Iron at the platinum position (site 1 of 5) in ordered PtS$_{1.4}$Se$_{0.6}$ (space group #156) (20% Fe-doped) was studied in rev-vdW-DF2, where its a-axis length equals 3.593 Å, its cell parameter along the c axis equals 24.78 Å, its ⟨d$_{NN}$⟩ (dopant site, 6-fold coordination) equals 2.378 Å and its relative change in mean atomic volume equals -2.081 %.
A neutral Se vacancy (6-fold site) in Bi2Se (space group P-3m1) (36-atom cell) was studied in LDA (remark: doubtful), where its N(E) within ~0.4 eV of E$_{F}$ equals 0.433 states/eV per atom.
In the lab, TaC (phase not stated) shows a mean surface energy of 1.29 J/m² (1373 K). the (11$\bar{2}$0) WC-type TaC surface (4.5 Å thick film) was studied in LDA (remark: doubtful: it includes the strain energy of another functional's geometry), where its E$_{surf}$ equals 3.0 J/m^2.
Within PBEsol, ordered Cd$_{0.5}$Zn$_{0.5}$S (space group #156) is found to have an a-axis length of 3.940 Å and a cell parameter along the c axis of 6.534 Å.
Within r2SCAN, the (010) ordered Sn$_{0.5}$Ge$_{0.5}$O$_{2}$ surface (space group #14) (9.8 Å thick film) (remark: doubtful: it includes the strain energy of another functional's geometry) is found to have an E$_{surf}$ of 1.6 J/m^2.
Measurements on Al0.2Ga0.8As (alloy, F-43m) find a band gap of 1.76 eV (film, low temperature, -400 mV bias, photocurrent onset). The (100) surface of Ga4AlAs5 (space group Imm2) (6.0 Å film) was studied in PBE, where its calculated lowest direct band-gap energy E$_{dir}$ equals 0.500 eV.
Tantalum at the tin position in HfSnO$_{4}$ (space group #115) (on 1 of 4 sublattice sites) was studied in r2SCANh (remark: doubtful: the moment doesn't fit the electron count, so bands are partly filled on this k-mesh), where its calculated max. energy gap near E$_{F}$ equals 1.887 eV, its calculated occupied-unoccupied gap equals 0.000 eV, its net spin magnetization integrated over the cell equals 0.750 μB and its maximum site-projected spin moment equals 0.321 μB.
Within r2SCAN, the (100) ThAgPO surface (space group #129) (9.9 Å thick film) is found to have a VBM depth below vacuum of 3.2 eV.
Within WC, the (11$\bar{2}$0) PbCdSeTe surface (space group #160) (6.5 Å thick film) is found to have a VBM depth below vacuum of 5.0 eV.
Within PBE, the (100) Cu$_{2}$TlTe$_{2}$ surface (space group #139) (5.9 Å thick film) is found to have a work function of 4.7 eV.
Within PET-OMat-S (machine-learned potential), a neutral C vacancy in TiMoC2 (space group R-3m) (28-atom cell, from the pure elements) is found to have an E$_{f}$ of -0.3 eV.
Within PBEsol, a neutral arsenic vacancy (site 3 of 3) in InAlPAs (space group #156) (36-atom cell, μ$_{i}$ = μ$_{i}$(pure element)) (remark: doubtful) is found to have an E$_{f}$ of 3.7 eV.